Calculated properties

r2SCAN+D3(BJ) gives a substitutional arsenic impurity at the selenium site (site 3 of 4) in tantalum diselenide (#187) (substituted fraction x = 1/24) a density of states within about 0.4 eV of the Fermi level of 0.640 states/eV per atom. HSEsol gives the Zr-Co-Ga compound Zr3Co2Ga4 (#174) a density of states within about 0.4 eV of the Fermi level of 0.360 states/eV per atom. AM05 predicts that a substitutional rhenium impurity at the aluminum site in cubic titanium trialuminide (substituted fraction x = 1/24) has a density of states within about 0.4 eV of the Fermi level of 0.498 states/eV per atom. HSE06 predicts that Zr4GaSnN2 (zirconium gallium tin nitride) (#187) has a density of states within about 0.4 eV of the Fermi level of 0.329 states/eV per atom. r2SCAN+rVV10 gives a neutral vacancy on the antimony sublattice in antimony phosphide (#2) (36-atom supercell) (remark: doubtful: the cells may differ in a second way, such as a distortion that only some of them made, so their differences needn't come from the stated change) a density of states within about 0.4 eV of the Fermi level of 0.143 states/eV per atom. r2SCAN predicts that a neutral vacancy on the molybdenum sublattice (8-fold site) in Ta-Mo-Ir compound Ta4Mo3Ir (#47) (32-atom supercell) has a density of states within about 0.4 eV of the Fermi level of 0.575 states/eV per atom. HSE06 predicts that Cd substituting for Mg in MgAu5Ag2 (C2/m) (1 in 4) has a density of states within about 0.4 eV of the Fermi level of 0.239 states/eV per atom. r2SCAN+SOC predicts that a neutral vacancy on the iridium sublattice (next to 6 Ir and 6 Ru) in Ru-Ir compound Ru4Ir5 (#139) (27-atom supercell) has a density of states within about 0.4 eV of the Fermi level of 0.954 states/eV per atom. PBEsol predicts that a neutral Se vacancy (site 2 of 2) in Sc4PSe2S (P2/m) (32-atom cell) has a density of states within about 0.4 eV of the Fermi level of 0.459 states/eV per atom. optPBE-vdW gives the Sr-Pt-Pd-Al compound Sr2PtPd3Al4 (#115) a density of states within about 0.4 eV of the Fermi level of 0.497 states/eV per atom. HISS predicts that YIrGe (yttrium iridium germanide) (#62) has a density of states within about 0.4 eV of the Fermi level of 0.207 states/eV per atom. HSEsol gives a substitutional boron impurity at the carbon site (next to 3 C) in GeSiC3 (#44) (substituted fraction x = 1/30) a density of states within about 0.4 eV of the Fermi level of 0.066 states/eV per atom. HSEsol predicts that a substitutional zinc impurity at the tin site (6-fold site) in La-Ru-Sn compound LaRuSn3 (#107) (substituted fraction x = 1/15) has a density of states within about 0.4 eV of the Fermi level of 0.352 states/eV per atom. PBEsol predicts that Ag substituting for Ir (site 1 of 2) in Zr2MnIr2CuAl2 (P-4m2) (1 in 8) has a density of states within about 0.4 eV of the Fermi level of 0.547 states/eV per atom. PBEsol gives Sr2PdNi3As4 (strontium palladium nickel arsenide) (#115) a density of states within about 0.4 eV of the Fermi level of 0.589 states/eV per atom, a shear modulus (Hill average) of 46.22 GPa, a Young's modulus (Hill average) of 121.0 GPa, an elastic constant C11 of 159.1 GPa, an elastic constant C12 of 69.43 GPa and an elastic constant C13 of 81.30 GPa. HSE06 gives a neutral vacancy on the iridium sublattice (10-fold site) in Y-Ir compound Y5Ir3 (#9) (32-atom supercell) a density of states within about 0.4 eV of the Fermi level of 0.597 states/eV per atom. HSE06+D3(BJ) predicts that PtTe (R-3m) has a density of states within about 0.4 eV of the Fermi level of 0.359 states/eV per atom. r2SCAN predicts that a neutral Cu-on-Sn antisite (3-fold site) in ZrCuSn (P31m) (27-atom cell) has a density of states within about 0.4 eV of the Fermi level of 0.461 states/eV per atom. HSE06 predicts that the Ta-Nb-Co compound Ta3Nb5Co8 (#8) has a density of states within about 0.4 eV of the Fermi level of 0.390 states/eV per atom. PBEsol predicts that a neutral vacancy on the molybdenum sublattice (site 2 of 4) in W-Mo compound W5Mo7 (#10) (24-atom supercell) has a density of states within about 0.4 eV of the Fermi level of 0.575 states/eV per atom. mBEEF predicts that a neutral vacancy on the copper sublattice in Mg2IrCuO6 (magnesium iridium copper oxide) (#146) (40-atom supercell) has a density of states within about 0.4 eV of the Fermi level of 0.599 states/eV per atom. r2SCAN gives a neutral C interstitial in SrZn (Pnma) (32-atom cell) a density of states within about 0.4 eV of the Fermi level of 0.747 states/eV per atom. HSE06 predicts that a substitutional arsenic impurity at the indium site (site 1 of 2) in In3Te4 (indium telluride) (#166) (substituted fraction x = 1/12) has a density of states within about 0.4 eV of the Fermi level of 0.240 states/eV per atom. rMS-RPBEl gives a substitutional platinum impurity at the gold site in LaAuZn2Ge (lanthanum gold zinc germanide) (#107) (substituted fraction x = 1/5) a density of states within about 0.4 eV of the Fermi level of 0.383 states/eV per atom.